DFT results

AuSrSeF in P4/nmm was studied in DFT-r2SCAN (remark: without LO-TO splitting), where its highest Γ-point phonon frequency equals 285 1/cm.